GW (G0W0 from r2SCAN) gives Cs2Hg2S3 (C2/m) a calculated band gap of 1.7 eV.
r²SCAN predicts that VAu (Pm-3m) has an energy of formation of 0.0 eV per atom.